At the transition-state theory on r²SCAN+rVV10 level, tricarbonyl(1,3-cyclohexadiene)ruthenium adsorbed on a full inhibitor layer of trimethoxy(propyl)silane (bound by Si(nPr)(OMe)3 → SiC6H15O3* + ½ H2; 1.9 per nm²) on bare Ru(0001) surface (lateral cell area: 1.57 nm²) (remark: not checked against measurements; it binds more strongly between the inhibitors; with estimated vibrations) shows a Arrhenius activation energy of molecular desorption (250 °C) of 0.59 eV, a log10 of the prefactor of molecular desorption in s⁻¹ (250 °C) of 18.1, a log10 of the rate constant of molecular desorption in s⁻¹ (150 °C) of 11.0 and a log10 of the rate constant of molecular desorption in s⁻¹ (250 °C) of 12.3. According to transition-state theory on HSE06-D3(BJ)//r²SCAN+rVV10, MoCl5 adsorbed on low-cristobalite SiO₂(101) carrying 4.9 surface-bound NH₂ species per nm² (lateral cell area: 1.63 nm²) (remark: not checked against measurements; the slab has a lower form; the surface is metastable, as it has a lower form) has a Arrhenius activation energy of molecular desorption (250 °C) of 1.58 eV, a log10 of the rate constant of molecular desorption in s⁻¹ (150 °C) of -0.7, a log10 of the rate constant of molecular desorption in s⁻¹ (250 °C) of 2.9, a log10 of the rate constant of molecular desorption in s⁻¹ (350 °C) of 5.4 and a log10 of the rate constant of molecular desorption in s⁻¹ (450 °C) of 7.1. At the transition-state theory on optB88-vdW//r²SCAN+rVV10 level, bis(acetylacetonato)dioxomolybdenum adsorbed on a full inhibitor layer of bis(dimethylamino)dimethylsilane (bound by SiMe2(NMe2)2 → SiC6H17N2* + ½ H2; 2.0 per nm²), less one molecule per cell, on bare Mo(110) surface (lateral cell area: 1.54 nm²) (remark: not checked against measurements; with estimated vibrations) shows a Arrhenius activation energy of molecular desorption (250 °C) of 5.53 eV, a log10 of the rate constant of molecular desorption in s⁻¹ (150 °C) of -43.6, a log10 of the rate constant of molecular desorption in s⁻¹ (250 °C) of -31.0 and a log10 of the rate constant of molecular desorption in s⁻¹ (350 °C) of -22.5. According to transition-state theory on rev-vdW-DF2//r²SCAN+rVV10, isopropoxodimethylaluminium adsorbed on amorphous Si₃N₄ surface with 4.3 NH₂ nm⁻² and 4.3 NH nm⁻² (lateral cell area: 1.16 nm²) (remark: not checked against measurements; one patch of a glass that a learned potential made; the slab has a lower form) has a Arrhenius activation energy of molecular desorption (250 °C) of 1.65 eV, a log10 of the rate constant of molecular desorption in s⁻¹ (150 °C) of 0.7, a log10 of the rate constant of molecular desorption in s⁻¹ (250 °C) of 4.5, a log10 of the rate constant of molecular desorption in s⁻¹ (350 °C) of 7.0 and a log10 of the rate constant of molecular desorption in s⁻¹ (450 °C) of 8.8. According to transition-state theory on r²SCAN+rVV10, dichlorodimethylsilane adsorbed on bare W(110) surface (lateral cell area: 1.13 nm²) has a Arrhenius activation energy of molecular desorption (250 °C) of 0.74 eV, a log10 of the prefactor of molecular desorption in s⁻¹ (250 °C) of 16.3, a log10 of the rate constant of molecular desorption in s⁻¹ (150 °C) of 7.4, a log10 of the rate constant of molecular desorption in s⁻¹ (250 °C) of 9.2, a log10 of the rate constant of molecular desorption in s⁻¹ (350 °C) of 10.3 and a log10 of the rate constant of molecular desorption in s⁻¹ (450 °C) of 11.1. At the transition-state theory on r²SCAN+rVV10 level, bis(ethylcyclopentadienyl)ruthenium adsorbed on a full inhibitor layer of butylamine (bound by BuNH2 → C4H10N* + ½ H2; 6.1 per nm²), less one molecule per cell, on bare Cu(111) surface (lateral cell area: 1.48 nm²) (remark: not checked against measurements; with estimated vibrations) shows a Arrhenius activation energy of molecular desorption (250 °C) of 0.62 eV, a log10 of the prefactor of molecular desorption in s⁻¹ (250 °C) of 18.2, a log10 of the rate constant of molecular desorption in s⁻¹ (150 °C) of 10.8 and a log10 of the rate constant of molecular desorption in s⁻¹ (250 °C) of 12.3. At the transition-state theory on r²SCAN+rVV10 level, bis(ethylcyclopentadienyl)ruthenium adsorbed on a full inhibitor layer of trimethoxy(phenyl)silane (bound by SiPh(OMe)3 → SiC8H11O2* + CH3O*; 1.1 per nm²), less one molecule per cell, on clean (100) surface of TiN (lateral cell area: 1.78 nm²) (remark: not checked against measurements; with estimated vibrations) shows a Arrhenius activation energy of molecular desorption (250 °C) of 1.15 eV, a log10 of the prefactor of molecular desorption in s⁻¹ (250 °C) of 18.2, a log10 of the rate constant of molecular desorption in s⁻¹ (150 °C) of 4.5, a log10 of the rate constant of molecular desorption in s⁻¹ (250 °C) of 7.1 and a log10 of the rate constant of molecular desorption in s⁻¹ (350 °C) of 8.9. According to transition-state theory on rev-vdW-DF2//r²SCAN+rVV10, MoO2Cl2 adsorbed on a full inhibitor layer of tris(dimethylamino)(methyl)silane (bound by SiMe(NMe2)3 + H* → SiC5H15N2* + C2H7N; 1.8 per nm²), less one molecule per cell, on amorphous Al₂O₃ with 7.2×10¹⁴ OH/cm² (lateral cell area: 1.11 nm²) (remark: not checked against measurements; one patch of a glass that a learned potential made; the slab has a lower form; with estimated vibrations) has a Arrhenius activation energy of molecular desorption (400 °C) of 1.20 eV, a log10 of the rate constant of molecular desorption in s⁻¹ (250 °C) of 6.3, a log10 of the rate constant of molecular desorption in s⁻¹ (400 °C) of 8.9 and a log10 of the rate constant of molecular desorption in s⁻¹ (550 °C) of 10.5. At the transition-state theory on optB88-vdW//r²SCAN+rVV10 level, benzenethiol adsorbed on amorphous HfO₂ with 6.7×10¹⁴ OH/cm² (lateral cell area: 1.19 nm²) (remark: not checked against measurements; one patch of a glass that a learned potential made) shows a Arrhenius activation energy of molecular desorption (250 °C) of 1.00 eV, a log10 of the rate constant of molecular desorption in s⁻¹ (150 °C) of 5.6, a log10 of the rate constant of molecular desorption in s⁻¹ (250 °C) of 7.9, a log10 of the rate constant of molecular desorption in s⁻¹ (350 °C) of 9.5 and a log10 of the rate constant of molecular desorption in s⁻¹ (450 °C) of 10.6.